DFT results

An As_i center in rhombohedral lanthanum aluminum oxide was studied in DFT-HSE06, where its d_NN(As–O) at q = +3 equals 1.84 Å, its d_NN(As–O) at q = +1 equals 2.04 Å and its d_NN(As–O) at q = -1 equals 1.79 Å.

Within DFT-HSE06, an As_O center in ferroelectric orthorhombic hafnium dioxide (site 4a, local environment Hf: 3, O: 1, mean bond length at the site 2.21 Å) is found to have a d_NN(As–O) at q = +7 of 1.80 Å and an As off-site displacement, q = +7 of 1.76 Å.